DFT results

GaAlN2 (R3m), neutral N vacancy (next to 3 Al and 1 Ga), 28-atom cell, from the pure elements
functional: DFT-r2SCAN
defect formation enthalpy ΔH_f: 5.8 eV